Simulation summary

| formula | case | theory | total magnetic moment per atom [Bohr magnetons per atom] | observed |
|---|---|---|---|---|
| alpha-iron | under an applied pressure of 8 GPa | DFT-PBEsol | 2.1 | Fe (Im-3m) at ambient pressure: saturation moment per atom = 2.2 μB (bulk) |
| chromium sulfide bromide (CrSBr) | atomically thin sheet, +1.2% in-plane uniaxial strain perpendicular to the shortest lattice vector | DFT-HSE06 | 1.0 | - |